{"compound": "β-Si3N4(0001) with 6.0 OH and 6.0 NH per nm²", "system": "reaction Hacac → acac* + H* (by O-H scission, opening one of the surface's Si-N bonds; Hacac = acetylacetone (enol)), 1.50 nm² cell", "method": "r2SCAN+rVV10", "remark": "this method missed its lab check on barriers; the slab has a lower form", "surface reaction barrier starting from the adsorbed state [eV]": 2.08, "transition-state energy relative to the separated reactants [eV]": 1.27}
{"compound": "gaseous C6H6N (SMILES Nc1cc[c]cc1)", "method": "ωB97M-V//ωB97X-D3(BJ)", "remark": "not checked against measurements", "AIE [eV]": 7.54}
{"compound": "reaction MoI4(g) → Mo(s) + 4 I(g)", "method": "RPBE//rev-vdW-DF2", "remark": "this method missed its lab check, putting depositions too far uphill", "electronic energy change of the reaction, ΔE [eV]": 5.27, "ΔrG at 200 °C, pi = 1 bar for every gas [eV]": 3.92, "ΔrG at 300 °C, pi = 1 bar for every gas [eV]": 3.63, "ΔrG at 400 °C, pi = 1 bar for every gas [eV]": 3.35}
{"compound": "gas-phase dissociative ionization e⁻ + GaHEt2 → GaEt2⁺ + H + 2 e⁻", "method": "B2GP-PLYP-D3(BJ)//ωB97X-D3(BJ)", "remark": "not checked against measurements", "thermodynamic threshold energy at 0 K [eV]": 9.05}
{"compound": "a-InGaZnO4 model prepared by cooling at 3 K/ps", "system": "Ga atom (bonded to 5 O; to 4 O without the defect; 2.77 Å from the defect) at interstitial H (charge -1; as a hydroxyl; nearest metals Ga at 2.2 Å, In at 2.5 Å, Zn at 2.6 Å, Ga at 2.7 Å and Ga at 2.8 Å)", "method": "DFT-r2SCAN", "remark": "such values missed their lab check; a learned potential made the glass; it may ionize in a larger cell; metals trap two of the electrons, and in HSE06 such forms are almost never as stable as charge +1; includes a lasting rearrangement of the glass; the sign means little, as η is near 1", "⁷¹Ga quadrupole coupling constant (C_Q) [MHz]": 21.1, "EFG asymmetry parameter η": 0.94}
{"compound": "monoclinic (P21/c) Hf0.5Zr0.5O2 with La on 6.25% and Sc on 6.25% of cation sites and compensating vacancies on 3.12% of O sites", "system": "stress-free, one quasi-random Hf14Zr14La2Sc2O62 cell", "method": "DFT-HSE06", "remark": "not checked against measurements", "shortest cell edge in the pseudocubic setting [Å]": 5.178, "second-longest pseudocubic lattice parameter [Å]": 5.209, "long-axis lattice parameter of the pseudocubic cell [Å]": 5.313}
{"compound": "wurtzite AlN with La on 8.33% of the cation sites", "system": "(0001) film at -3% biaxial strain, one quasi-random Al44La4N48 cell, single domain", "method": "DFT-r2SCAN", "remark": "the same calculation in r2SCAN+rVV10 missed its lab check", "d33,eff of a clamped film along the film normal [pm/V]": 2.44}
{"compound": "polar o-phase (Pca21) Hf0.5Zr0.5O2 (010) film with 8 layers of metal ions and vacuum on both sides", "system": "polar axis c, Hf and Zr in alternate planes, bare", "method": "r2SCAN+rVV10", "remark": "not checked against measurements", "mean cation–anion bond length in cation layer 1 (numbered from the surface, average of the two faces) [Å]": 2.080, "mean cation–anion bond length in cation layer 2 (numbered from the surface, average of the two faces) [Å]": 2.136, "mean cation–anion bond length in cation layer 3 (numbered from the surface, average of the two faces) [Å]": 2.144, "mean cation–anion bond length in cation layer 4 (numbered from the surface, average of the two faces) [Å]": 2.140}